DFT results

transition-state theory on HSE06-D3(BJ)//r²SCAN+rVV10 predicts that the reaction [C2H3O2]* + Mo(NMe2)4 → NMe2* + [C2H3O2]Mo(NMe2)3 (Mo(NMe2)4 = tetrakis(dimethylamido)molybdenum) at a full inhibitor layer of acetic acid (bound by AcOH + OH* → C2H3O2* + H2O; 3.4 per nm²) on a-SiO2 with a surface OH coverage of 4.1 per nm² (1.45 nm² cell, gas at 10 Pa) (remark: not checked against measurements; one patch of a glass that a learned potential made; the slab has a lower form; with estimated vibrations) has a log10 of the first-order rate constant for desorption of the gaseous product in s⁻¹ at 250 °C of 12.9.